Computed values

## CuZnSe2 (copper zinc selenide) (R3m), (11-20) slab, 5.8 Å film
r2SCAN results
remark: doubtful: it includes the strain energy of another functional's geometry
surface energy: 0.54 J/m2

## WPb2 intermetallic (P6222), (0001) slab, 10.1 Å film
PBEsol results
remark: doubtful: it includes the strain energy of another functional's geometry
surface energy: 0.73 J/m2

## Pt2NiCuAl5 intermetallic (P3m1), (11-20) slab, 6.1 Å film
r2SCAN results
remark: doubtful: it includes the strain energy of another functional's geometry
surface energy: 1.44 J/m2

## CsCl-type MnNi(110) slab, 12.2 Å film
MEAM (force field) results
surface energy: 0.68 J/m2

## TaWN2 (tantalum tungsten nitride) (P3m1), (11-20) slab, 4.5 Å film
PET-OMAD-S (machine-learned potential) results
surface energy: 1.54 J/m2

## ThCr2Si2-type BaRu2As2 (I4/mmm), (101) surface, 11.9 Å film
PET-OMat-S (machine-learned potential) results
surface energy: 1.12 J/m2

## Cd2SSe(100) slab (P4/nmm), 6.0 Å film
PBEsol results
surface energy: 0.74 J/m2

## Nb(110) slab, 9.4 Å film
WC results
remark: doubtful: it includes the strain energy of another functional's geometry
surface energy: 2.35 J/m2
expt.: Nb (Im-3m): mean surface energy = 2.1 J/m² (high temperature, near melting point)

## Ga5P4As(100) slab (Imm2), 7.9 Å film
PW91 results
remark: doubtful: it includes the strain energy of another functional's geometry
surface energy: 0.71 J/m2

## Sc3AlN4 (scandium aluminum nitride) (C2/m), (010) slab, 6.2 Å film
PET-OMAD-S (machine-learned potential) results
remark: doubtful: the cells may differ in a second way, such as a distortion that only some of them made, so their differences needn't come from the stated change
surface energy: 2.60 J/m2

## hexagonal antiperovskite Ba3NaN(11-20) slab, 12.5 Å film
PET-OMat-S (machine-learned potential) results
surface energy: 0.11 J/m2

## SiGeO4(100) slab (P21), 13.2 Å film
PBEsol results
remark: doubtful: it includes the strain energy of another functional's geometry
surface energy: 1.58 J/m2

## Ga2BAs3(100) slab (Imm2), 7.6 Å film
PBE results
surface energy: 0.54 J/m2

## Pd2SiGe(001) slab (P21), 16.1 Å film
PET-OMat-S (machine-learned potential) results
surface energy: 0.73 J/m2

## CdAs (Pbca), (001) surface, 12.3 Å film
r2SCAN results
remark: doubtful: it includes the strain energy of another functional's geometry
surface energy: 0.45 J/m2

## Ge3C(11-20) slab (P3m1), 7.3 Å film
PBE results
surface energy: 0.33 J/m2

## M'-TaYO4(010) slab, 5.5 Å film
MACE-MPA-0+D3(BJ) (machine-learned potential) results
surface energy: 0.83 J/m2

## rock-salt ScN(001) slab (Fm-3m), 11.3 Å film
LDA (VWN) results
remark: doubtful: it includes the strain energy of another functional's geometry
surface energy: 1.55 J/m2

## rutile VO2 (P42/mnm), (001) surface, 4.1 Å film
PBEsol results
remark: doubtful: it includes the strain energy of another functional's geometry
surface energy: 1.72 J/m2

## Al3PAsSb (Cm), (010) surface, 6.1 Å film
PBEsol results
surface energy: 0.80 J/m2

## TiN (titanium nitride), (001) slab, 10.5 Å film
MEAM (force field) results
surface energy: 1.77 J/m2

## TiTaAl4 intermetallic (Amm2), (010) slab, 7.8 Å film
r2SCAN results
surface energy: 1.93 J/m2

## WMoGe4 (tungsten molybdenum germanide) (Cmme), (110) slab, 6.1 Å film
PBE results
remark: doubtful: it includes the strain energy of another functional's geometry
surface energy: 1.62 J/m2

## Cu3Au-type LiAu3(111) slab, 11.5 Å film
PBE results
remark: doubtful: it includes the strain energy of another functional's geometry
surface energy: 0.81 J/m2

## Ga2NAs(11-20) slab (P3m1), 7.1 Å film
PET-OMAD-S (machine-learned potential) results
surface energy: 0.13 J/m2

## CoAl (Pmmn), (100) surface, 8.0 Å film
PBE results
surface energy: 1.92 J/m2

## IrNiSi2 (iridium nickel silicide) (Pmn21), (010) slab, 10.5 Å film
MACE-MPA-0 (machine-learned potential) results
surface energy: 2.07 J/m2

## Bi2O2Se(101) slab (I4/mmm), 11.2 Å film
LDA results
remark: doubtful: it includes the strain energy of another functional's geometry
surface energy: 0.61 J/m2

## CoPd (C2/m), (100) surface, 4.4 Å film
PET-OMat-S (machine-learned potential) results
surface energy: 1.54 J/m2

## Fe4Ni intermetallic (Fmmm), (010) slab, 7.8 Å film
PBEsol results
surface energy: 2.67 J/m2

## Li3Bi intermetallic (P63/mmc), (0001) slab, 4.3 Å film
PET-MAD-S 1.6 (machine-learned potential) results
surface energy: 0.40 J/m2

## o-HfO2(100) slab (Pca21), 5.2 Å film
PBEsol results
surface energy: 1.39 J/m2